Simulation summary

the aqueous reaction H3PO4 + Si(OH)3(SiH3) → Si(OH)3(OP(O)(OH)2) + SiH4, undissociated molecules at 1 mol/L in pure water, no explicit solvent by DLPNO-CCSD(T)/CBS//B3LYP-D4 plus ωB97M-V/SMD solvation (remark: checked against only a few measurements) → Gibbs free energy of reaction at 25 °C -120.0 kJ mol⁻¹
reaction H<sub>2</sub>O<sub>2</sub> + [In(OH)<sub>3</sub>(NH<sub>2</sub>)]⁻ → NH<sub>3</sub> + [In(OH)<sub>3</sub>(OOH)]⁻ in aqueous solution, undissociated species, c = 1 mol/L, pure H2O as implicit solvent only by DLPNO-CCSD(T)/CBS//B3LYP-D4 plus ωB97M-V/SMD solvation (remark: checked against only a few measurements) → Gibbs free energy of reaction at 25 °C -44.4 kJ mol⁻¹
aqueous reaction H2O + H4O4Si2 (SMILES O[Si]1(O)O[SiH2]O1) → Si(OH)3(OSiH2OH), undissociated species, c = 1 mol/L, pure H2O as implicit solvent only by ωB97M-V/C-PCM//B3LYP-D4 (remark: checked against only a few measurements) → Gibbs free energy of reaction at 25 °C -86.4 kJ mol⁻¹
aqueous reaction HF + H14OSi9 (SMILES O[Si]12[SiH2][SiH]3[SiH2][SiH]([SiH2][SiH]1[SiH2]3)[SiH2]2) → H15FOSi9 (SMILES O[Si]1(F)[SiH2][SiH]2[SiH2][SiH]([SiH3])[SiH2][SiH]1[SiH2]2), undissociated species, c = 1 mol/L, pure H2O as implicit solvent only by r2SCAN-D4/SMD//B3LYP-D4 (remark: checked against only a few measurements; the continuum hydrates HF too weakly) → Gibbs free energy of reaction at 25 °C -100.0 kJ mol⁻¹